Computed values

Calculations on gaseous N2H2 (name: diazene) with binary-encounter-Bethe (BEB) theory on G0W0 levels//ωB97X-D3(BJ) (remark: not checked against measurements) yield an ionization rate constant Kiz for Maxwellian electrons at Te = 2 eV of 8.2e-17 m³/s, an ionization rate constant Kiz for Maxwellian electrons at Te = 3 eV of 6.8e-16 m³/s, an ionization rate constant Kiz for Maxwellian electrons at Te = 5 eV of 4.7e-15 m³/s and an ionization rate constant Kiz for Maxwellian electrons at Te = 10 eV of 2.6e-14 m³/s.
With RPBE//r2SCAN+rVV10, we obtain for the reaction O-Co(iPr-amd)* + H2S → O-Co(SH)* + HiPr-amd (co-reactant's ligand exchange; following O-H* + Co(iPr-amd)2 → O-Co(iPr-amd)* + HiPr-amd; the grafted Co is bonded to one O and one OH of the surface; iPr-amd = N,N'-diisopropylacetamidinato) on SiO2(101) surface (α-cristobalite) bearing 4.9 OH/nm² as single silanols (in-plane supercell area 1.63 nm²) (remark: r2SCAN+rVV10 missed its lab check on barriers; the reference surface isn't in its lowest form; the reference surface relaxed to a lower form) a transition-state energy relative to the adsorbed state of 0.23 eV, a transition-state energy relative to the separated reactants of 0.26 eV, a reverse barrier height with respect to the products in their adsorbed state of 0.91 eV and an energetic span δE, max(Ej − Ei) with state j after state i, desorption included of 0.26 eV.
Calculations on the gas-phase ligand exchange WBr5 + TiCl4 → WBr4Cl + TiBrCl3 with PBE0-D3(BJ)//ωB97X-D3(BJ) (remark: not checked against measurements; strong spin-orbit coupling is left out) yield a H(TS) − H(separated reactants) at 298 K, doublet path, step 2 of 2 of -21.3 kJ/mol.
With PBEsol on HSE06 geometries, we obtain for a Si dangling bond (backed by three Si, a model of the Pb1 centre) with B in place of the Si (charge -1; spin moment 1 μB; 1.0 Å into the Si from the interface; nearest its centre are B at 0.0 Å, Si at 2.0 Å and Si at 2.0 Å) in a stack of (001)Si/SiO2 structure (remark: atoms' shifts narrowly missed their lab check; one small model of the interface) an initial-state ΔBE(Si 2p) due to the defect (single atom, lower ΔBE of 2 site types 2.0 Å from defect center) of -0.76 eV, a defect-induced initial-state Si 2p binding-energy shift averaged over 2 atoms 2.0 Å from the defect center (higher-valued of 2 site types at that distance) of -0.47 eV, a mean initial-state O 1s core-level shift (CLS) in binding energy due to the defect for 2 atoms at 3.1 Å from its centre of -0.65 eV, a defect-induced O 1s core-level binding-energy shift without final-state effects, for an individual atom 3.2 Å from the defect centre of -0.68 eV, a defect-induced Si 2p core-level binding-energy shift without final-state effects, for an individual atom 3.2 Å from the defect centre of -0.43 eV and a defect-induced Si 2p core-level binding-energy shift without final-state effects, for an individual atom 3.3 Å from the defect centre of -0.40 eV.
Calculations on a Ga atom (with a share of the trapped electrons; neighbours O at 1.82, 1.88 and 1.97 Å; nearest metal Ga at 2.44 Å; 1.87 Å from the defect) at an O vacancy (charge 0; the missing O was bonded to 2 Ga and 1 Zn; nearest metals Ga at 1.6 Å, Ga at 1.9 Å, Zn at 2.6 Å, Ga at 3.0 Å and Ga at 3.1 Å) in amorphous In-Ga-Zn-O (In:Ga:Zn = 1:2:1) with HSE06 ΔSCF on r2SCAN geometries (remark: not checked against measurements; a learned potential made the glass) yield a Ga 2p core-level binding energy shift relative to the Ga average in the defect-free film of -0.26 eV.
Calculations on In on Al's site in Al2SbAs (P-4m2) (an ordered alloy, in the growth that favours it most, with chemical potentials relative to the elements of -0.41 eV for In and -0.48 eV for Al) with r2SCAN+rVV10 with HSE06 band edges (remark: not checked against measurements) yield a formation energy in the 0 charge state with the Fermi level at the valence band maximum of 0.26 eV and a ΔHf (EF = E_VBM + Eg/2) of 0.26 eV.
Calculations on the vapor-phase ligand metathesis of WO(C2H5)F3 with Zn(C2H5)2 giving WO(C2H5)2F2 and Zn(C2H5)F with r2SCAN-D4//ωB97X-D3(BJ) (remark: not checked against measurements; the saddle lies below the separated products) yield a ΔH‡ (298 K, singlet path, vs. separated reactants) of -9.2 kJ/mol.
With RPBE//rev-vdW-DF2, we obtain for the WSi2(112) surface reaction HCN* → CH* + N* (tetragonal structure, Si-terminated slab, 12.1 at./nm² of preadsorbed N) (slab cell with a surface area of 1.24 nm²) (remark: the layer has a lower arrangement that the search missed; the barrier may be too high, as the path starts above the reactants' lowest state; the saddle has no imaginary mode on a rigid slab; the surface itself rearranges; counts from the reactant's rearranged layer; the top may be too high, as its layer is in a higher form than the reactant's; may include a further rebuilding of the surface; a lower path, on which other bonds change too, may exist; the barrier may be too low, as DFT didn't follow the whole path) a transition-state destabilization relative to the clean surface, both energies referenced to the gas (positive = less stable) of 0.61 eV.
With rev-vdW-DF2 on r2SCAN+rVV10 geometries, we obtain for one H2O molecule on free-standing graphene with a four-atom hole (one C and its three neighbours) (remark: r2SCAN+rVV10 missed its lab check on the few such cases measured; assumes that the spin changes freely; partly strain, at r2SCAN+rVV10's lattice constant) an activation barrier Ea for the physisorbed species to penetrate the sheet of 3.23 eV.
With harmonic transition-state theory on optB88-vdW//rev-vdW-DF2, we obtain for the splitting of surface-bound (CH3)3CNH2 into surface-bound (CH3)3CNH and one H adatom on Mo(110) with C6H5C2H5 preadsorbed at an areal density of 1.7 nm⁻² (1.75 nm² cell, PhEt: ethylbenzene) (remark: the same calculation in rev-vdW-DF2 missed its lab check on clean surfaces' barriers; the barrier may be too high, as the path starts above the reactants' lowest state; the layer rearranges into a higher form than its reference, and a lower one may exist; the search may have missed a lower arrangement of the layer; any barrier to entering the layer is left out; may be too fast, as any rise to the separated fragments isn't counted) a log10 of the unblocked reaction probability per gas-surface encounter at 300 °C (no blocking by the layer) of -1.0.
With r2SCAN on r2SCAN+rVV10 geometries, we obtain for a surface Co atom (bonded to 9 Co, and to O of the adsorbate; 0.2 Å above the adsorbate-free surface's top heavy atom; one of 2 alike) beside intact adsorbed O3 on Co(0001) (clean surface) (θ = 1.19 nm⁻²) (remark: at best metastable, as a reacted form is lower) a ground-state QTAIM charge of Co of 0.23 e, a Bader atomic charge q(Co) in the core-hole final state, hole charge counted of 0.10 e, a Co local magnetic moment (spin part, ground state) of 1.87 μB and a spin moment on the cobalt atom in the core-hole final state of 0.56 μB.
With r2SCAN ΔSCF, we obtain for a defect pair of a C-on-Si antisite and an Al atom occupying a Si lattice site in 4H-carborundum (4H polytype, charge -1, on the Si site with 4 C at 1.88 to 1.89 Å, atom: C with 3 Si at 1.84 to 1.85 Å and 1 Al at 1.97 Å, 2.0 Å from the defect) (remark: such values missed their lab check) a C 1s core-level shift relative to the same site in the perfect crystal of -1.11 eV, a C 1s core-level shift with respect to the site-averaged pristine bulk value of -1.14 eV, a C 1s initial-state CLS vs. the equivalent site in defect-free bulk of -1.14 eV and a core-hole screening component of the carbon 1s XPS chemical shift vs. the same crystallographic site in the defect-free crystal of 0.03 eV.
With PBEsol on r2SCAN+rVV10 geometries, we obtain for rocksalt MgO with 4 Sc_Mg and 2 V_Mg per 16 f.u. (most favorable arrangement found, cell and ions relaxed, space group C2/m, referred to pseudo-cubic axes a ≤ b ≤ c) (remark: not checked against measurements) an average Born effective charge of Sc along the a axis of 3.47 e, an average Sc Born charge Z* parallel to b of 3.47 e, an avg. Sc Born effective charge (BEC, cc component) of 3.53 e, an average Born effective charge of Mg along the a axis of 2.06 e, an average Mg Born charge Z* parallel to b of 2.06 e and an avg. Mg Born effective charge (BEC, cc component) of 2.05 e.
With a mean-field microkinetic model on r2SCAN+rVV10//rev-vdW-DF2 (worse than guessing on published processes), we obtain for thermal ALD of PtSi on Si-terminated PtSi(011) (axes b < a < c) from Pt(MeCp)(CH3)3, then Si3H8 (doses: 10 Pa for 2 s then 100 Pa for 10 s, with 5 s purges) (remark: this model missed its lab check; growth from the precursor alone may be false; the model has no sink for the precursor's carbon, so any that stays limits growth; saturation is unsure, as dense layers rebuild the surface; no growth of PtSi, with solid C favoured; that may be false, as this functional puts deposition too far uphill) a net per-cycle Pt growth at 300 °C of 0.00 atoms/nm² and a net per-cycle Si growth at 300 °C of 0.00 atoms/nm².
Calculations on dissolved Nb in NiAl (Pm-3m) (rich limits set by the pure elements or spontaneous vacancies, ignoring other compounds) with PBEsol on r2SCAN geometries (remark: the same calculation in r2SCAN missed its lab check; this route is in doubt) yield an activation energy for Ni-vacancy-mediated diffusion at equilibrium under Ni-rich conditions, referenced to the most stable site of 6.12 eV, an equilibrium activation energy Q for diffusion via Al vacancies in the Ni-rich limit, measured from its lowest-energy site of 2.60 eV, an equilibrium activation energy Q for diffusion via Ni vacancies in the Al-rich limit, measured from its lowest-energy site of 2.77 eV and an activation energy for Al-vacancy-mediated diffusion at equilibrium under Al-rich conditions, referenced to the most stable site of 3.72 eV.
With HSE06, we obtain for a C vacancy with added H near the interface of nitrided SiO2 on the polar faces of 4H-SiC (3.8 Å into the 4H-SiC from interface 1, the Si face, (0001), of 4H-SiC against nitrided SiO2) (remark: one site in one model) a spin-only total magnetic moment of the supercell, charge state +2 of 1 μB, a shortest bond length of the H atom, to Si, charge state +2 of 1.560 Å, an IAO atomic charge of H for the defect in charge state +2 of -0.17 e and a maximum Hirshfeld spin moment on a single atom (Si), charge state +2 of 0.22 μB.
With r²SCAN, we obtain for a Ga atom (bonded to 4 O; 3.75 Å from the defect) at interstitial H (charge -1; as a hydroxyl; nearest metals In at 2.3 Å, In at 2.5 Å, Zn at 2.5 Å, Zn at 2.6 Å and Zn at 2.7 Å) in amorphous In-Ga-Zn-O (In:Ga:Zn = 2:1:3) (remark: not checked against measurements; a learned potential made the glass; metals trap two of the electrons, and in HSE06 such forms are almost never as stable as charge +1; without the cell's charged background, about 0.2 eV higher per unit of positive charge; with the core hole its sign may differ) an initial-state Ga 1s binding energy relative to the average for gallium in the defect-free film of 0.07 eV and a change in the atom's initial-state Ga 1s binding energy on introducing the defect of -0.11 eV.
With HSE06//r2SCAN+rVV10, we obtain for the dimerized Ge(100)-(2×1) surface with one H per dimer atom, after 3.1 O/nm² are adsorbed (1.28 nm² slab cell) (remark: a rebuilt layer, which a real surface needn't reach; r2SCAN+rVV10 missed its lab check on level shifts) a HOMO level of the slab's upper half relative to vacuum of -5.26 eV and a CBM of the slab's upper half vs. vacuum of -3.42 eV.
Calculations on a defect pair of an Y atom occupying a Zr lattice site and an Al atom occupying a Si lattice site in zircon (ZrSiO4) (charge -1, spin 1/2, about Cs symmetry, nucleus: Si with 4 O at 1.62 to 1.63 Å, 3.51 Å from the atom with the most spin, mean of 2 alike) with HSE06 yield a net unpaired spin inside the atomic Voronoi polyhedron of 0.000 electrons.
With HSE06, we obtain for a defect pair of a Cu interstitial defect and a S atom occupying an O lattice site in monoclinic hafnium(IV) oxide (net charge 0, electron spin 1/2, host O site with 3 bonds to Hf averaging 2.08 Å, symmetry close to C1) (remark: this charge is never the stable one) a total copper spin population of 0.28 electrons, a total hafnium spin population of 0.36 electrons, a total oxygen spin population of 0.36 electrons and a total sulfur spin population of 0.01 electrons.
With r2SCAN+rVV10 on r2SCAN geometries, we obtain for one impact of a neutral 75 eV Ar atom on bare (0001) face of Ru (at normal incidence, lateral offsets 0.77 Å from Ru at the top and 1.30 Å from Ru 2.0 Å down from the top, surface at 0 K, at F_max on the projectile) (remark: not checked against measurements; one trajectory, not a mean) a potential energy U, with U = 0 for the slab at rest and the projectile infinitely far away of 37.21 eV.
Calculations on the reaction Y-O + NH3 → Y-NH2 + H-O of one molecule with one Y-O bond in a-Y2O3 (attack at the Y of one YO6 unit, on a typical 2.21 Å bond whose leaving O is shared by 4 Y at 94°, 106° and 132° to it) with PBE0-D3(BJ) on r2SCAN+rVV10 geometries (remark: barely checked against measurements; a learned potential made the glass; other bonds change too; probably about 0.2 eV too low, to judge by coupled cluster on molecules; the search is unsure in glasses with a metal; the highest of 2 saddles; includes the molecule's move from another atom, where it may react more easily; the attacked bond doesn't fully break) yield an Ea (from the molecule's lowest state next to the bond) of 0.96 eV.
With LC-ωPBE-D3(BJ)/SMD//B3LYP-D4, we obtain for the silicon nitride wet-etch step in which water, aided by H3PO4, cleaves the Si-N bond of the model cluster Si(NH2)(OH)2-NH2 in aqueous solution (3 added explicit waters, c(etchant) = 1 mol/L, along the associative path) (remark: this method missed its lab check) a relative Gibbs energy of TS2 (2 H transfers, 25 °C, separated reactants = 0) of -19.8 kJ/mol.
With r2SCAN on HSE06 geometries, we obtain for a Ga atom occupying a Mg lattice site in magnesium monoxide (Fm-3m, No. 225) (charge 0, spin 1/2, about Oh symmetry, nucleus: Mg with 6 O at 2.06 to 2.11 Å, 4.24 Å from the atom with the most spin, mean of 6 alike) (remark: this charge is never the stable one; the isotropic part lacks core polarization) a ²⁵Mg Fermi contact term a_iso of -7.20 MHz and an anisotropic ²⁵Mg hyperfine coupling constant b (A∥ = a + 2b) of -0.33 MHz.